Computed values

HSE06+D3(BJ) run on LiAsSe2 (C2/m), (110) surface, 10.9 Å film finished: E_vac − E_CBM = 4.5 eV
DFT-PBEsol run on ferroelectric LiNbO3 (R3c), (11-20) surface, 7.7 Å film finished: specific surface energy = 1.2 J/m²
AM05 run on GeSi7 (Pm), In substituting for Ge (site 2 of 2), 1 in 4 (remark: doubtful: it includes the strain energy of another functional's geometry) finished: energy of substitution = 1.3 eV
AM05 run on anatase TiO₂, substitutional vanadium on the titanium site, 25% V-doped, under +0.75% (001) epitaxial strain finished: calculated largest Eg near the Fermi energy = 1.631 eV, calculated E_gap (HOMO-LUMO) = 0.000 eV [expt.: undoped TiO2 (anatase, I41/amd): band gap 3.29 eV]
PET-OMat-S (machine-learned potential) run on orthorhombic Sn₃Si₂CGe₄ (Imm2, No. 44) finished: incompressibility = 62 GPa
DFT (LDA) run on orthorhombic Ca₂Si, substitutional cobalt on the calcium site (CoCa) (4-fold site), 1 in every 16 substituted (remark: doubtful: the moment doesn't fit the electron count, so bands are partly filled on this k-mesh) finished: total magnetization of the cell = 2.542 μ_B, largest atomic spin magnetic moment = 1.375 μ_B
DFT-PBEsol run on monoclinic Al₅Ag(100) surface (C2/m, No. 12), film thickness 7.0 Å finished: WF = 4.1 eV
DFT (LDA) run on zinc-blende SiGe (F-43m), (110) surface, 9.9 Å film, hydrogen-capped finished: E_vac − E_CBM = 3.2 eV